DFT results

InGaZnO<sub>4</sub> in the amorphous state, O atom (bonded to 2 Ga and 1 Zn; to 1 In, 1 Ga and 1 Zn without the defect; 3.59 Å from the defect) at an O vacancy (charge 0; the missing O was bonded to 1 In and 2 Ga; nearest metals Ga at 1.9 Å, In at 2.2 Å, Ga at 3.0 Å, In at 3.0 Å and Zn at 3.5 Å) | LAK on r²SCAN geometries (remark: such values missed their lab check; a learned potential made the glass; includes a lasting rearrangement of the glass) | quadrupole coupling C_Q of ¹⁷O: 5.05 MHz
Al<sub>2</sub>O<sub>3</sub>/Al<sub>0.25</sub>Ga<sub>0.75</sub>N(0001), O atom (bonded to 3 Al at 1.72 to 1.93 Å; 3.0 Å from the defect's centre; 5.4 Å into the amorphous Al2O3 from the interface at the Ga face (0001) of Al0.25Ga0.75N) at an O vacancy (charge +2; 4.8 Å into the amorphous Al2O3 from the interface at the Ga face (0001) of Al0.25Ga0.75N) in a stack | DFT-HSE06 (remark: one small model of the interface; the glass has partly ordered; includes a wider rearrangement of the stack) | intrinsic-atomic-orbital (IAO) charge of O (ground state): -0.88 e
interstitial F in a stack of amorphous HfO2 and amorphous SiO2 between TiN(001) electrodes with 1.7 more O per nm², 1.8 Å from the electrode's outer plane at interface 1 (with the amorphous HfO2), 8.6×10¹³ per cm² | DFT-PBEsol (remark: one site in one model; includes a wider rearrangement of the stack; only its sign was checked against measurements) | shift of the electron barrier (positive if the effective work function rises): -0.16 eV
dissociative electron ionisation of isolated Mo(CO)5(PH3) (products: Mo(CO)5, PH3⁺, 2 e⁻) | ωB97M-V//ωB97X-D3(BJ) (remark: not checked against measurements) | thermochemical threshold energy at 0 K: 11.21 eV
clean Mo(110) surface, C atom (bonded to 2 H, C and I) of intact adsorbed EtI, at a coverage of 0.89/nm² | PBEsol ΔSCF on r²SCAN+rVV10 geometries (remark: not checked against measurements; at best metastable, as a reacted form is lower) | core-level C 1s binding-energy shift (relative to C bonded to 2 H, C and I in gaseous EtI, after adding the adsorbate-free surface's work function): -3.05 eV
C54-TiSi<sub>2</sub>, Va<sub>Ti</sub>–In<sub>Ti</sub> center, minimum-energy geometry along the jump path | DFT-PBEsol (remark: a rival form or path lies close; not checked against measurements) | lowest principal value of the elastic dipole (positive if it expands the crystal): 0.6 eV | middle principal value of the elastic dipole (positive if it expands the crystal): 7.5 eV | highest principal value of the elastic dipole (positive if it expands the crystal): 11.3 eV
hexagonal Ti<sub>2</sub>AlC (P6<sub>3</sub>/mmc, no. 194), O at a vacancy trap on the Ti sublattice | DFT-r2SCAN (remark: not checked against measurements; the lone vacancy reconstructs, with one Al atom moved from its own site to a site of Ti) | log10 of the vacancies per host atom needed to trap half of the O (100 °C): -9.8 | log10 of the vacancies per host atom needed to trap half of the O (400 °C): -5.7 | log10 of the vacancies per host atom needed to trap half of the O (800 °C): -3.8
vacancy V_Mo in free-standing ML 2H-MoS<sub>2</sub> (4% tensile biaxial strain) | dielectric-dependent range-separated hybrid r²SCAN | most stable charge with Fermi level in mid gap: 0.00 e | highest stable charge: 1 e | lowest stable charge: -1 e
FeB-type YPt, r2SCAN-relaxed structure, b < c < a | LAK | ballistic conductance per area (across the (001) plane): 0.363 ×10¹⁵ S/m² | ballistic conductance per area (across the (100) plane): 0.489 ×10¹⁵ S/m² | ballistic conductance per area (across the (010) plane): 0.517 ×10¹⁵ S/m² | ballistic conductance per area (across the (110) plane): 0.508 ×10¹⁵ S/m² | ballistic conductance per area (across the (101) plane): 0.416 ×10¹⁵ S/m² | ballistic conductance per area (across the (011) plane): 0.448 ×10¹⁵ S/m²
neutral Ba atom interacting with a neutral Pt atom in vacuum, lowest state found, impact parameter b = 0, vs. E<sub>cm</sub> | scalar-relativistic CCSD(T) (remark: not checked against measurements; lacks spin-orbit coupling, which matters here) | distance of closest approach (at 1 eV): 1.884 Å | distance of closest approach (at 3 eV): 1.827 Å | distance of closest approach (at 10 eV): 1.694 Å | distance of closest approach (at 30 eV): 1.510 Å | distance of closest approach (at 100 eV): 1.263 Å
SiI on the Sc/Si-terminated ScSi(010) surface (c < a < b setting) | rev-vdW-DF2 (remark: the program warned about an electronic state; some starts fell apart, so it may be short-lived) | shortest bond from adsorbate Si to surface Si: 2.32 Å | shortest bond from adsorbate Si to surface Sc: 2.73 Å | shortest bond from adsorbate I to surface Sc: 3.06 Å | Si-I bond length within the adsorbate: 2.92 Å
P21/c-HfO<sub>2</sub>, σ<sub>ij</sub> = 0 for all components | r²SCAN+rVV10 | mean static permittivity (at fixed strain): 17.3 | lowest principal static permittivity (at fixed strain): 14.2 | middle principal static permittivity (at fixed strain): 18.0 | highest principal static permittivity (at fixed strain): 19.7
2H-MoTe2 (P63/mmc), Sb on Mo's site, in the growth that favours it most, with chemical potentials relative to the elements of -0.33 eV for Sb and -0.92 eV for Mo | r²SCAN+rVV10 with HSE06 band edges (remark: not checked against measurements) | formation energy with Fermi level at valence band top (charge +1): 2.57 eV | formation energy with Fermi level at valence band top (charge 0): 2.90 eV | formation energy with Fermi level at valence band top (charge -1): 3.45 eV | formation energy with Fermi level at valence band top (charge -2): 4.53 eV | formation energy with Fermi level at valence band top (charge -3): 5.93 eV | formation energy with Fermi level in mid gap: 2.85 eV
gaseous Li(O2CH), name: (formato)lithium | ωB97M-V//ωB97X-D3(BJ) (remark: more diffuse functions might bind the anion more) | Li 2s share of the extra electron's orbital in the relaxed anion: 67 % | share of the extra electron's orbital in the relaxed anion that lies outside the free atoms' occupied shells: 30 % | root-mean-square radius of the extra electron's orbital in the relaxed anion: 4.0 Å
the gas-phase dissociative ionization e⁻ + HfF2Cl → HfFCl + F⁺ + 2 e⁻ | ωB97M-V//ωB97X-D3(BJ) (remark: not checked against measurements) | thermochemical threshold energy at 0 K: 24.11 eV
gas-phase abstraction Ir(EtCp)(chd) + OH → Ir(cyclo[CH2CHCHCHCHCH])(EtCp) + H2O, chd: 1,3-cyclohexadiene | transition-state theory with Eckart tunneling on PBE0-D3(BJ)//ωB97X-D3(BJ) (remark: not checked against measurements; part of the path wasn't followed, so the barrier may be higher; overstated, as the saddle lies below the reactants) | log10 of the rate constant in cm³ molecule⁻¹ s⁻¹ (100 °C, high-pressure limit): -9.3 | log10 of the rate constant in cm³ molecule⁻¹ s⁻¹ (200 °C, high-pressure limit): -9.4 | log10 of the rate constant in cm³ molecule⁻¹ s⁻¹ (300 °C, high-pressure limit): -9.7 | log10 of the rate constant in cm³ molecule⁻¹ s⁻¹ (400 °C, high-pressure limit): -10.1
vacancy of N in free-standing monolayer h-BN | rev-vdW-DF2 (remark: the conduction band edge is a weakly bound state; such values missed their lab check) | transition level below conduction band (+1/0): 2.53 eV | transition level below conduction band (0/-1): 0.59 eV
SiH<sub>3</sub>Cl* dissociation to SiH<sub>2</sub>Cl* + H* on Ni-terminated δ-Ni<sub>2</sub>Si(100) (cell axes ordered b < a < c) | RPBE//rev-vdW-DF2 (remark: not checked against measurements) | reaction energy (each species adsorbed separately): -0.37 eV
gaseous WF6(NHMe2), name: (dimethylamine)hexafluorotungsten | binary-encounter-Bethe (BEB) theory on Hartree-Fock orbitals with an ωB97M-V threshold (remark: not checked against measurements; Hartree-Fock's electronic state may differ from DFT's) | peak total electron-impact ionization cross section: 15.6 Å² | electron energy at the peak of the ionization cross section: 110 eV
an isolated pair of neutral Be and O atoms, lowest electronic state found, classical scattering by the repulsive part of the potential, by centre-of-mass energy | scalar-relativistic r²SCAN (remark: not checked against measurements) | momentum-transfer cross section (at 100 eV): 1.08 Å² | momentum-transfer cross section (at 300 eV): 0.460 Å² | momentum-transfer cross section (at 1000 eV): 0.159 Å² | momentum-transfer cross section (at 3000 eV): 0.0494 Å²
alpha-Al2O3 (R-3c), Ni on Al's site, charge +1, no free-carrier scattering, 1e20 defects/cm³, 300 K, relaxation-time approximation | PBEsol (partly with r²SCAN force constants) + T-matrix and Boltzmann transport (remark: the same calculation in r2SCAN missed its lab check on dopants that give free carriers; the defect's scattering is probably a little low) | phonon frequency (below which 50% of the heat is carried): 4.6 THz | phonon mean free path (below which 50% of the heat is carried): 50 nm
W on an interfacial Si site (coincidence interface, Si-terminated CoSi<sub>2</sub>(111) / β-Si<sub>3</sub>N<sub>4</sub>(0001)), area per solute 0.49 nm², supercell with 4:1 surface cells, rotation angle 0°, in-plane strains in Si<sub>3</sub>N<sub>4</sub> of -1.2% and -1.2% | RPBE (remark: the same calculation in r2SCAN missed its lab check; an idealized interface, with no sites tried inside the Si3N4; the fracture surfaces are metastable) | Rice-Wang change in the work of separation per solute atom (negative if embrittling) (solute on the CoSi2 fracture surface): -0.28 eV
W(CO)<sub>6</sub> adsorbed on the clean MgO(100) surface, intact molecule, surface coverage 0.71 nm^-2 | r²SCAN+rVV10 | deformation energy of the surface: 1.14 eV | deformation energy of the adsorbate: 1.73 eV | interaction energy of the deformed adsorbate and surface: -3.49 eV | nonlocal dispersion term of the adsorption energy: -0.52 eV
fluorite-type PtAl2 (Fm-3m) | DFT-PBEsol (remark: not checked against measurements) | ballistic conductance per area (across the (001) plane): 0.930 ×10¹⁵ S/m² | ballistic conductance per area (across the (110) plane): 0.900 ×10¹⁵ S/m² | ballistic conductance per area (across the (111) plane): 0.932 ×10¹⁵ S/m² | ballistic conductance per area (mean over all planes): 0.920 ×10¹⁵ S/m²
the gas-phase dissociative electron attachment e⁻ + SnMe2F2 → SnMe2F + F⁻ | B2GP-PLYP-D3(BJ)//ωB97X-D3(BJ) (remark: not checked against measurements) | thermochemical threshold energy at 0 K: 1.81 eV
bare Ru(0001) surface, ordered monolayer of the phosphonic acid C6H7O3P (R-PO(OH)2 → RPO3H* + ½ H2, R = phenyl), packing density 3.17 molecules/nm², 1 per supercell | optB88-vdW on rev-vdW-DF2 geometries (remark: not checked against measurements) | reaction energy per molecule (from the uncoated surface and the gas, negative if favourable): -2.45 eV
monoclinic HfZrO<sub>4</sub> (Pc, no. 7), H<sub>i</sub>–F<sub>O</sub> center, polar orthorhombic phase, Hf and Zr in alternate (001) planes, charge +1, spin 1/2, on the O site with 1 Hf and 2 Zr at a mean 2.11 Å, about C1 symmetry, nucleus: Zr with 6 O at 2.10 to 2.40 Å and 1 F at 2.20 Å, with the most spin | DFT-HSE06 (remark: hardly checked against measurements for such a metal; this charge is never the stable one; the orbital term is left out, and may be large; the isotropic part lacks core polarization) | axial ⁹¹Zr hyperfine coupling b (A∥ = a + 2b): -13.2 MHz
a-SiO<sub>2</sub> (4.1 OH/nm²), loss peak (mostly the O-H stretch of hydrogen-bonded OH bonded to Si) in the infrared difference spectrum (after less before, reacting groups only, field normal to the surface, 20 cm-1 line width) of the step O-H* + Si(nPr)(OMe)3 → O-Si(nPr)(OMe)2* + MeOH, lateral cell size 1.5 nm² | r²SCAN+rVV10 (remark: not checked against measurements; one small patch, and a learned potential made the glass; the product may have lower forms) | infrared intensity lost (per cell, as that of one line of the same height): 12 km/mol
clean W(110) surface, reaction [C2H5O]* + MoCl5 → Cl* + [C2H5O]MoCl4* at a full inhibitor layer of ethanol (bound by EtOH → C2H5O* + ½ H2; 6.7 per nm²), less one molecule per cell,, 1.48 nm² surface unit cell, gas-phase pressure of 10 Pa | transition-state theory on r²SCAN+rVV10 (remark: not checked against measurements; each molecule is taken to wait as the bound ion; from a constrained structure, not a true saddle; the adsorbed precursor is ionized, so this holds only at about one per cell; the reference layer relaxed to a lower form; the top may be a constrained point on the way into the layer; with estimated vibrations) | log10 of the prefactor of the reaction from the adsorbed state in s⁻¹ (400 °C): 11.8 | log10 of the rate constant of the reaction from the adsorbed state in s⁻¹ (400 °C): 5.2
tetragonal (P42/nmc) Hf0.5Zr0.5O2 with Se on 3.12% of the anion sites, stress-free, one quasi-random Hf16Zr16O62Se2 cell | DFT-PBEsol (remark: not checked against measurements; the tetragonal cell is distorted, and is tetragonal only on average) | mean optical permittivity: 5.58
free pair of neutral mercury atoms, lowest state found, referenced to the free atoms | scalar-relativistic Hartree-Fock (remark: not checked against measurements) | interaction energy (1 Å apart): 399.9 eV | interaction energy (1.1 Å apart): 260.8 eV | interaction energy (1.2 Å apart): 171.8 eV | interaction energy (1.3 Å apart): 115.1 eV | interaction energy (1.4 Å apart): 77.81 eV | interaction energy (1.5 Å apart): 52.11 eV
Sc-rich anti-phase boundary on the (1 0 0) plane with translation vector 1/2[1 -1 1] in ScAl (CsCl structure) | RPBE (remark: not checked against measurements) | antiphase boundary energy (at the chemical potential of elemental Al): 1.164 J/m²